V$_{8}$Pd (space group I4/mmm, tetragonal), under an applied pressure of 3 GPa
functional: TM
atomic volume: 13.2 Å3/atom

Pb$_{2}$S$_{3}$ (space group C2/m, monoclinic)
functional: BEEF-vdW
remark: doubtful
computed band gap E$_{g}$: 0.39 eV

Ca2LaBiO6 (space group R-3)
functional: HSE06
remark: without LO-TO splitting
highest optical phonon frequency at Γ: 643 cm^-1

La2RuCuC (space group P4/mmm)
functional: HSE06
computed band gap E$_{g}$: 0.00 eV

Fe$_{3}$Ni$_{2}$ (space group C2/m, monoclinic)
functional: PBEsol
minimum optical phonon frequency ω$_{min}$ at the Γ point (imaginary modes negative): 50.66 cm^-1

FrK$_{2}$F$_{3}$ (space group P$\bar{3}$m1, trigonal), under uniaxial strain of +2.4% in the [0001] direction, other dimensions fixed
functional: PET-MAD-S 1.6 (machine-learned potential)
minimum optical phonon frequency ω$_{min}$ at the Γ point (imaginary modes negative): 44.17 cm^-1

stannite copper zinc silicon sulfide (space group I$\bar{4}$2m, tetragonal)
functional: r²SCAN
remark: without LO-TO splitting
highest optical phonon frequency at Γ: 501 cm^-1

Be$_{2}$CdSSe$_{2}$ (space group Cmc2$_{1}$, orthorhombic)
functional: GW (G0W0@r2SCAN)
computed band gap E$_{g}$: 4.01 eV